Simulation summary

Ag3Al3Ca (space group P21/m) was studied in r2SCAN, where its formation enthalpy equals -0.18 eV/atom.
Within r2SCAN, Ga2Pt4U3 (space group C2/m) is found to have a formation enthalpy of -0.89 eV/atom.